GAM gives CuAgCdSnS4 (space group No. 82) an elastic stiffness constant C13 of 37.66 GPa, an elastic stiffness constant C33 of 59.20 GPa, an elastic stiffness constant C44 of 26.80 GPa, a ν_VRH of 0.314, a polycrystalline longitudinal elastic wave velocity vl of 4.027 km s⁻¹ and an aggregate shear-wave velocity VS of 2.095 km s⁻¹.
DFT (PBEsol) predicts that CsGeH3 (space group No. 160) has an elastic stiffness constant C13 of 6.18 GPa, an elastic stiffness constant C33 of 29.07 GPa, an elastic stiffness constant C44 of 5.82 GPa, a ν_VRH of 0.268, a polycrystalline longitudinal elastic wave velocity vl of 2.354 km s⁻¹ and an aggregate shear-wave velocity VS of 1.325 km s⁻¹.
DFT (PBEsol) predicts that BaPtAuIn (space group No. 160) has an elastic stiffness constant C13 of 30.24 GPa, an elastic stiffness constant C33 of 73.15 GPa, an elastic stiffness constant C44 of 18.31 GPa, an intraband plasma frequency ωp (isotropic average) of 5.010 eV, an ωp (basal plane) of 5.800 eV and an ωp ∥ c of 2.830 eV.
GAM gives CdInPSe (space group No. 160) an elastic stiffness constant C13 of 25.27 GPa, an elastic stiffness constant C33 of 91.36 GPa, an elastic stiffness constant C44 of 19.95 GPa, a ν_VRH of 0.282, a polycrystalline longitudinal elastic wave velocity vl of 3.995 km s⁻¹ and an aggregate shear-wave velocity VS of 2.200 km s⁻¹.
DFT (PBEsol) gives Sr4MgTe5 (space group No. 139) an elastic stiffness constant C13 of 12.98 GPa, an elastic stiffness constant C33 of 86.59 GPa, an elastic stiffness constant C44 of 15.42 GPa, a ν_VRH of 0.250, a polycrystalline longitudinal elastic wave velocity vl of 3.679 km s⁻¹ and an aggregate shear-wave velocity VS of 2.124 km s⁻¹.
DFT (PBEsol) predicts that TiAgGa2 (space group P4/mmm) has an elastic stiffness constant C13 of 93.65 GPa, an elastic stiffness constant C33 of 176.8 GPa, an elastic stiffness constant C44 of 64.78 GPa, a ν_VRH of 0.298, a polycrystalline longitudinal elastic wave velocity vl of 4.986 km s⁻¹ and an aggregate shear-wave velocity VS of 2.672 km s⁻¹.
DFT (PBEsol) gives TaVWRu (space group No. 99) an elastic stiffness constant C13 of 172.0 GPa, an elastic stiffness constant C33 of 457.4 GPa, an elastic stiffness constant C44 of 90.05 GPa, a ν_VRH of 0.322, a polycrystalline longitudinal elastic wave velocity vl of 5.340 km s⁻¹ and an aggregate shear-wave velocity VS of 2.738 km s⁻¹.
DFT-LDA gives InGaAl2Sb4 (space group No. 111) an elastic stiffness constant C13 of 40.41 GPa, an elastic stiffness constant C33 of 78.88 GPa, an elastic stiffness constant C44 of 36.74 GPa, a ν_VRH of 0.273, a theoretical Vickers hardness (Hv, empirical model) of 4.328 GPa and a polycrystalline longitudinal elastic wave velocity vl of 4.268 km s⁻¹.
DFT (PBEsol) gives KNaCa2Br6 (space group No. 146) an elastic stiffness constant C13 of 17.11 GPa, an elastic stiffness constant C33 of 28.25 GPa, an elastic stiffness constant C44 of 10.40 GPa, a ν_VRH of 0.336, a polycrystalline longitudinal elastic wave velocity vl of 3.212 km s⁻¹ and an aggregate shear-wave velocity VS of 1.598 km s⁻¹.
DFT (PBEsol) gives NaRhS2 (space group No. 164) an elastic stiffness constant C13 of 41.42 GPa, an elastic stiffness constant C33 of 96.57 GPa, an elastic stiffness constant C44 of 28.19 GPa, a ν_VRH of 0.283, a polycrystalline longitudinal elastic wave velocity vl of 5.232 km s⁻¹ and an aggregate shear-wave velocity VS of 2.877 km s⁻¹.
HSE06 hybrid DFT predicts that Zr2TaIn (space group P4/mmm) has an elastic stiffness constant C13 of 93.59 GPa, an elastic stiffness constant C33 of 136.8 GPa, an elastic stiffness constant C44 of 79.93 GPa, a ν_VRH of 0.333, a polycrystalline longitudinal elastic wave velocity vl of 4.323 km s⁻¹ and an aggregate shear-wave velocity VS of 2.162 km s⁻¹.
DFT (PBEsol) predicts that NbW3TiC5 (space group No. 156) has an elastic stiffness constant C13 of 158.4 GPa, an elastic stiffness constant C33 of 826.6 GPa, an elastic stiffness constant C44 of 68.75 GPa, a highest spin moment of any atom of 0.165 Bohr magnetons, a ν_VRH of 0.319 and a polycrystalline longitudinal elastic wave velocity vl of 6.643 km s⁻¹.
DFT (PBEsol) gives Mg2GeSiAs4 (space group I-4) an elastic stiffness constant C13 of 49.94 GPa, an elastic stiffness constant C33 of 66.86 GPa, an elastic stiffness constant C44 of 38.46 GPa, a ν_VRH of 0.310, a polycrystalline longitudinal elastic wave velocity vl of 4.909 km s⁻¹ and an aggregate shear-wave velocity VS of 2.577 km s⁻¹.
DFT (PBEsol) gives Sc2InGaN4 (space group No. 166) an elastic stiffness constant C13 of 104.0 GPa, an elastic stiffness constant C33 of 388.2 GPa, an elastic stiffness constant C44 of 82.41 GPa, a ν_VRH of 0.292, a polycrystalline longitudinal elastic wave velocity vl of 7.405 km s⁻¹ and an aggregate shear-wave velocity VS of 4.014 km s⁻¹.
HSE06 hybrid DFT gives LaPdAuZn (space group No. 160) an elastic stiffness constant C13 of 58.33 GPa, an elastic stiffness constant C33 of 109.1 GPa, an elastic stiffness constant C44 of 26.96 GPa, a ν_VRH of 0.337, a polycrystalline longitudinal elastic wave velocity vl of 3.537 km s⁻¹ and an aggregate shear-wave velocity VS of 1.754 km s⁻¹.
DFT (PBEsol) predicts that HfCoNiSi2 (space group No. 119) has an elastic stiffness constant C13 of 161.9 GPa, an elastic stiffness constant C33 of 317.1 GPa, an elastic stiffness constant C44 of 108.2 GPa, a highest spin moment of any atom of 0.284 Bohr magnetons, a ν_VRH of 0.296 and a polycrystalline longitudinal elastic wave velocity vl of 5.853 km s⁻¹.
DFT (PBEsol) predicts that ScYPt2 (space group No. 123) has an elastic stiffness constant C13 of 114.8 GPa, an elastic stiffness constant C33 of 193.1 GPa, an elastic stiffness constant C44 of 45.82 GPa, an intraband plasma frequency ωp (isotropic average) of 6.468 eV, an ωp (basal plane) of 6.496 eV and an ωp ∥ c of 6.413 eV.
BLYP+U predicts that Be3MgS3Se (space group No. 156) has an elastic stiffness constant C13 of 31.51 GPa, an elastic stiffness constant C33 of 168.2 GPa, an elastic stiffness constant C44 of 32.18 GPa, a ν_VRH of 0.254, a polycrystalline longitudinal elastic wave velocity vl of 6.862 km s⁻¹ and an aggregate shear-wave velocity VS of 3.942 km s⁻¹.
DFT (PBEsol) predicts that KTaN2 (space group I-42d) has an elastic stiffness constant C13 of 40.72 GPa, an elastic stiffness constant C33 of 77.52 GPa, an elastic stiffness constant C44 of 26.96 GPa, a ν_VRH of 0.285, a polycrystalline longitudinal elastic wave velocity vl of 4.096 km s⁻¹ and an aggregate shear-wave velocity VS of 2.247 km s⁻¹.
DFT (PBEsol) gives KSr2InBr6 (space group No. 146) an elastic stiffness constant C13 of 14.99 GPa, an elastic stiffness constant C33 of 18.73 GPa, an elastic stiffness constant C44 of 7.12 GPa, a ν_VRH of 0.370, a polycrystalline longitudinal elastic wave velocity vl of 2.669 km s⁻¹ and an aggregate shear-wave velocity VS of 1.213 km s⁻¹.
DFT (PBEsol) gives MgNi2Ga (space group P4/mmm) an elastic stiffness constant C13 of 125.1 GPa, an elastic stiffness constant C33 of 150.4 GPa, an elastic stiffness constant C44 of 94.70 GPa, a ν_VRH of 0.325, a polycrystalline longitudinal elastic wave velocity vl of 5.427 km s⁻¹ and an aggregate shear-wave velocity VS of 2.762 km s⁻¹.
DFT (PBEsol) predicts that CdZn4S5 (space group No. 160) has an elastic stiffness constant C13 of 46.50 GPa, an elastic stiffness constant C33 of 139.7 GPa, an elastic stiffness constant C44 of 24.53 GPa, a ν_VRH of 0.324, a polycrystalline longitudinal elastic wave velocity vl of 5.074 km s⁻¹ and an aggregate shear-wave velocity VS of 2.588 km s⁻¹.
DFT (PBEsol) predicts that MgCd2Zn3S6 (space group No. 156) has an elastic stiffness constant C13 of 44.92 GPa, an elastic stiffness constant C33 of 122.0 GPa, an elastic stiffness constant C44 of 18.92 GPa, a ν_VRH of 0.344, a polycrystalline longitudinal elastic wave velocity vl of 4.898 km s⁻¹ and an aggregate shear-wave velocity VS of 2.387 km s⁻¹.
DFT (PBEsol) gives Cu3VS3Se (space group No. 160) an elastic stiffness constant C13 of 33.70 GPa, an elastic stiffness constant C33 of 76.72 GPa, an elastic stiffness constant C44 of 34.23 GPa, a ν_VRH of 0.258, a polycrystalline longitudinal elastic wave velocity vl of 4.332 km s⁻¹ and an aggregate shear-wave velocity VS of 2.476 km s⁻¹.
DFT (PBEsol) predicts that VCuAl2 (space group No. 123) has an elastic stiffness constant C13 of 102.5 GPa, an elastic stiffness constant C33 of 220.8 GPa, an elastic stiffness constant C44 of 105.8 GPa, an intraband plasma frequency ωp (isotropic average) of 4.098 eV, an ωp (basal plane) of 3.989 eV and an ωp ∥ c of 4.307 eV.
r2SCAN meta-GGA predicts that Ti2V3CN4 (space group No. 187) has an elastic stiffness constant C13 of 101.7 GPa, an elastic stiffness constant C33 of 842.6 GPa, an elastic stiffness constant C44 of 113.5 GPa, a highest spin moment of any atom of 0.381 Bohr magnetons, a ν_VRH of 0.256 and a polycrystalline longitudinal elastic wave velocity vl of 9.642 km s⁻¹.
DFT (PBEsol) gives LiZnP (lithium zinc phosphide) (space group No. 186) an elastic stiffness constant C13 of 26.06 GPa, an elastic stiffness constant C33 of 136.0 GPa, an elastic stiffness constant C44 of 48.16 GPa, a ν_VRH of 0.230, a polycrystalline longitudinal elastic wave velocity vl of 5.931 km s⁻¹ and an aggregate shear-wave velocity VS of 3.512 km s⁻¹.
DFT (PBEsol) gives WNi (space group No. 123) an elastic stiffness constant C13 of 222.2 GPa, an elastic stiffness constant C33 of 374.6 GPa, an elastic stiffness constant C44 of 171.7 GPa, a ν_VRH of 0.325, a polycrystalline longitudinal elastic wave velocity vl of 5.296 km s⁻¹ and an aggregate shear-wave velocity VS of 2.697 km s⁻¹.
r2SCAN meta-GGA gives Ir2GaAl (space group No. 123) an elastic stiffness constant C13 of 223.7 GPa, an elastic stiffness constant C33 of 304.7 GPa, an elastic stiffness constant C44 of 108.1 GPa, a ν_VRH of 0.370, a polycrystalline longitudinal elastic wave velocity vl of 4.861 km s⁻¹ and an aggregate shear-wave velocity VS of 2.208 km s⁻¹.
DFT (PBEsol) gives TaRuRhAl (space group No. 119) an elastic stiffness constant C13 of 204.1 GPa, an elastic stiffness constant C33 of 329.3 GPa, an elastic stiffness constant C44 of 115.5 GPa, an intraband plasma frequency ωp (isotropic average) of 4.473 eV, an ωp (basal plane) of 1.693 eV and an ωp ∥ c of 7.368 eV.
DFT (PBEsol) predicts that TiTaCoAl5 (space group No. 123) (remark: not the ground state) has an elastic stiffness constant C13 of 76.35 GPa, an elastic stiffness constant C33 of 204.4 GPa, an elastic stiffness constant C44 of 87.36 GPa, a highest spin moment of any atom of 1.286 Bohr magnetons, a ν_VRH of 0.245 and a polycrystalline longitudinal elastic wave velocity vl of 6.246 km s⁻¹.
HSE06 hybrid DFT predicts that Ca2AuPd (space group P4/mmm) has an elastic stiffness constant C13 of 36.05 GPa, an elastic stiffness constant C33 of 87.37 GPa, an elastic stiffness constant C44 of 25.43 GPa, a ν_VRH of 0.293, a polycrystalline longitudinal elastic wave velocity vl of 3.529 km s⁻¹ and an aggregate shear-wave velocity VS of 1.909 km s⁻¹.